First-principles data

pristine NiAl(110), ordered monolayer of the carboxylic acid C11H5F17O2 (R-COOH → RCOO* + ½ H2, R = 1H,1H,2H,2H-perfluorodecyl), 2.47 × 10¹⁴ molecules/cm², 2 per cell / rev-vdW-DF2 (remark: this kind of calculation missed its lab check; such tilts were far too large) / average cant angle of the tails, measured from the surface normal 51.5 °
Si(111), with one OH on each top Si atom, ordered monolayer of the silanetriol C18H40O3Si (O-H* + R-Si(OH)3 → O-Si(OH)2R* + H2O, R = octadecyl), 3.91 × 10¹⁴ molecules/cm², 2 per cell / rev-vdW-DF2 (remark: this kind of calculation missed its lab check; such tilts were far too large; the silanes aren't cross-linked) / average cant angle of the tails, measured from the surface normal 46.5 °